Calculated properties

ωB97M-V//ωB97X-D3(BJ) gives the ligand redistribution SnH2Cl2(g) + AlH3(g) → SnH3Cl(g) + AlH2Cl(g) an Eckart tunnelling factor κ at 100 °C for the highest TS of 1, an Eckart tunnelling factor κ at 200 °C for the highest TS of 1, an Eckart tunnelling factor κ at 300 °C for the highest TS of 1 and an Eckart tunnelling factor κ at 400 °C for the highest TS of 1.
ωB97M-V//ωB97X-D3(BJ) gives the vapor-phase addition of HI to MoO2(C5H7O2)2 to form MoO(C5H7O2)2(OH)I (acac: acetylacetonate) an Eckart tunnelling factor κ at 100 °C for the highest TS of 1, an Eckart tunnelling factor κ at 200 °C for the highest TS of 1, an Eckart tunnelling factor κ at 300 °C for the highest TS of 1 and an Eckart tunnelling factor κ at 400 °C for the highest TS of 1.
ωB97M-V//ωB97X-D3(BJ) predicts that the gas-phase formation of W(CH3)4(OH)2 and CH4 from W(CH3)5(OH) and H2O by protonolysis has an Eckart tunnelling factor κ at 100 °C for the highest TS of 3.1, an Eckart tunnelling factor κ at 200 °C for the highest TS of 1.9, an Eckart tunnelling factor κ at 300 °C for the highest TS of 1.6 and an Eckart tunnelling factor κ at 400 °C for the highest TS of 1.4.
ωB97M-V//ωB97X-D3(BJ) gives the gas-phase formation of Ta(CH3O)2(NH2)3 and CH3OH from Ta(CH3O)3(NH2)2 and NH3 by protonolysis an Eckart tunnelling factor κ at 100 °C for the highest TS of 1, an Eckart tunnelling factor κ at 200 °C for the highest TS of 1, an Eckart tunnelling factor κ at 300 °C for the highest TS of 1 and an Eckart tunnelling factor κ at 400 °C for the highest TS of 1.
ωB97M-V//ωB97X-D3(BJ) predicts that the gas-phase reaction Ru(C2H5)Cp(CO)2 + Si(OH)3(Si(OH)3) → Ru(Si(OH)3)Cp(CO)2 + Si(OH)3(CH2CH3) (second reactant: a molecular model of an oxygen vacancy, which is an Si-Si bond; surface modeled: silica) has an Eckart tunnelling factor κ at 100 °C for the highest TS of 1, an Eckart tunnelling factor κ at 200 °C for the highest TS of 1, an Eckart tunnelling factor κ at 300 °C for the highest TS of 1 and an Eckart tunnelling factor κ at 400 °C for the highest TS of 1.